HSE06 gives substitutional Sb on the Al site (SbAl) in rhombohedral AlLaO3 [R-3c, #167] (lowest formation energy configuration for each q) (remark: rough, as the host's stress is far from linear; it may have changed its form; not checked against measurements) a thermodynamic transition level ε(+2/0) relative to the valence band maximum, uniaxial stress along [100] giving -1% strain of 4.376 eV and a thermodynamic transition level ε(+2/0) relative to the valence band maximum, uniaxial stress along [100] giving +1% strain of 4.320 eV.